interstitial-type H defect near the interface of an orthorhombic HfO2(100) layer on non-crystalline Al2O3, amorphous Al2O3 layer, 3.5 Å away from interface 1, bonded to 1 oxygen when the charge is +1 and to 2 aluminum when it is -1 | TASK (remark: one site in one model; a metastable level in HSE06; the same calculation in HSE06 missed its lab check) | thermodynamic transition level (0/-1) with respect to the valence band maximum of orthorhombic HfO2 1.67 eV
interstitial-type H defect near the interface of an orthorhombic HfO2(100) layer on non-crystalline SiO2, amorphous SiO2 layer, 0.7 Å away from interface 1, bonded to 1 oxygen when the charge is +1 and to 1 silicon when it is -1 | DFT-r2SCAN (remark: one site in one model; the same calculation in HSE06 missed its lab check) | thermodynamic transition level (+1/-1) with respect to the valence band maximum of orthorhombic HfO2 3.20 eV